First-principles data

Ca3N6Np2Pu (C2/m, no. 12) was studied in r2SCAN, where its Ca 3d contribution to N(EF) in states per eV per Ca atom equals 0.11, its Np 6d contribution to N(EF) in states per eV per Np atom equals 0.12, its Np 5f contribution to N(EF) in states per eV per Np atom equals 0.92, its Pu 6d contribution to N(EF) in states per eV per Pu atom equals 0.16, its Pu 5f contribution to N(EF) in states per eV per Pu atom equals 0.80 and its N 2p contribution to N(EF) in states per eV per N atom equals 0.043. Ag2HfI8 (C2/m, no. 12) was studied in r²SCAN+rVV10, where its Ag 4d electron count per atom (filled states) equals 9.9, its DOS-weighted average of E − E_VBM over occupied Ag 4d states equals -3.28 eV, its Hf 5d electron count per atom (filled states) equals 2.6, its I 5p electron count per atom (filled states) equals 5.2 and its DOS-weighted average of E − E_VBM over occupied I 5p states equals -1.98 eV.